Computed values

r2SCAN+rVV10 gives the reaction N-H* + MoOF4 → N-MoOF3* + HF at a full inhibitor layer of acetylacetone (enol) (bound by Hacac + NH2* → C5H7O2* + NH3; 3.4 per nm²), less one molecule per cell, on amorphous Si3N4 with 4.3 NH2 and 4.3 NH per nm² (1.16 nm² cell) (remark: not checked against measurements; its edge-sharing tetrahedra may be unusually reactive; one patch of a glass that a learned potential made; the slab has a lower form) a transition-state energy relative to the separated reactants of 0.59 eV, a ΔE‡ (from the adsorbed state) of 1.90 eV, a transition-state destabilization by the inhibitor (positive if raised), inhibited minus uninhibited surface at their respective best sites of 1.26 eV and a ΔE_rxn (separated reactants → separated products) of 0.03 eV. r2SCAN on r2SCAN+rVV10 geometries gives the reaction Si-O + H2O → Si-OH + H-O of one molecule with one Si-O bond in low-density amorphous SiO2 (mean over 3 typical bonds) (remark: barely checked against measurements; the glass is a bond-switching model; probably about 0.2 eV too low, to judge by coupled cluster on molecules) an E_TS (vs. free gas + empty glass) of 1.46 eV and an activation barrier ΔE‡ referenced to the molecule's most stable precursor state at the bond of 1.64 eV.